Simulation summary

| crystal | symmetry | functional | energy of formation [eV/atom] | expt. |
|---|---|---|---|---|
| Li<sub>4</sub>Bi<sub>2</sub>O<sub>5</sub> | #13 | DFT-r2SCAN | -1.68 | - |
| Mg2Ni3Si | R-3m | DFT-r2SCAN | -0.44 | - |
| Li<sub>3</sub>AcBi<sub>2</sub> | #164 | DFT-r2SCAN | -0.88 | - |
| Na<sub>3</sub>Y<sub>2</sub>Co<sub>9</sub>O<sub>18</sub> | #12 | DFT-r2SCAN | -1.82 | - |
| LiCaSb<sub>2</sub> | #129 | r²SCAN+rVV10 | -0.71 | - |
| ScTe | #194 | DFT-r2SCAN | -1.32 | - |
| Ca<sub>5</sub>Al<sub>5</sub>Si<sub>3</sub>H<sub>2</sub> | #160 | DFT-r2SCAN | -0.41 | - |
| Hg<sub>3</sub>(SO<sub>4</sub>)S<sub>2</sub> | #160 | rev-vdW-DF2 | -0.70 | - |
| K6SrO4 | P-43m | DFT-r2SCAN | -1.40 | - |
| Cu<sub>3</sub>In<sub>2</sub>Ga | #191 | DFT-r2SCAN | -0.05 | - |
| beta-SnSe | - | optB86b-vdW | -0.46 | formation enthalpy -94.5 kJ/mol (β, 298 K) |
| Ba7NiAl6Si7 | P-6m2 | DFT-r2SCAN | -0.45 | - |